Calculated properties

| Crystal | Theory | Remark | Result |
|---|---|---|---|
| AuSn(10-10)/LaCuO2(11-20) junction | r2SCAN+rVV10 | this method failed a lab check: work of separation | work of separation per unit area 0.824 J/m^2 |
| tetragonal PbTiO3(100)/AlGaAs2(100) [zincblende (110)] junction, fit 2 | r2SCAN+rVV10 | - | work of separation per unit area 1.04 J/m^2; shortest nearest-neighbor distance across the interface 1.83 Å; interface dipole -0.991 eV |